First-principles data

[DFT-PBEsol] MgZnSe2 (R3m), (11-20) surface, 12.2 Å film: calculated minimum direct band gap = 2.079 eV